DFT results

BN (space group F-43m), Co on B's site, charge 0, spin 1, about Cs symmetry, nucleus: B with 4 N at 1.51 to 1.57 Å, 2.63 Å from the atom with the most spin by HSE06 (remark: in a test radical the isotropic part was over 25% off the all-electron value) -> isotropic ¹¹B hyperfine coupling constant 1.31 MHz, dipolar hyperfine coupling T of ¹¹B (A∥ = a_iso + 2T) 1.11 MHz